{"compound": "the reaction 7 Al(CH3CH(CH2)CH3)3(g) + RuF5(g) → RuAl2(s) + 5 Al(CH3CH(CH2)CH3)2F(g) + 11 CH3C(CH2)CH3(g) + 11/2 H2(g)", "method": "RPBE//rev-vdW-DF2", "remark": "this method missed its lab check, putting depositions too far uphill", "reaction energy from total electronic energies [eV]": -8.14, "ΔrG at 200 °C, pi = 1 bar for every gas [eV]": -19.38, "ΔrG at 300 °C, pi = 1 bar for every gas [eV]": -21.40, "ΔrG at 400 °C, pi = 1 bar for every gas [eV]": -23.42}
{"compound": "dissociation of SiH₂CH₃* into SiHCH₃* and H* on the Si-terminated HfSi(210) surface (lattice parameters b < c < a)", "method": "RPBE//rev-vdW-DF2", "activation barrier relative to the adsorbed reactant [eV]": 0.30}